Calculated properties

crystal  system  method  remark  standard deviation among samples of the sum E<sub>f</sub>(most stable site) + long-range E<sub>m</sub>, charge +1 [eV]
interstitial H in amorphous In-W-Zn oxide (In:W:Zn = 3:1:2)  Fermi level at the conduction band minimum, against ½H2  HSE06  a learned potential made the glass; the activation energy is too high, to judge by measurements on In-Ga-Zn oxides  0.05
interstitial H in amorphous InGaZnO<sub>4</sub> (cooling rate of 270 × 10¹² K/s)  Fermi energy at E<sub>C</sub>, chemical potential set by ½H<sub>2</sub>  HISS  a learned potential made the glass; the activation energy is too high, to judge by measurements  0.18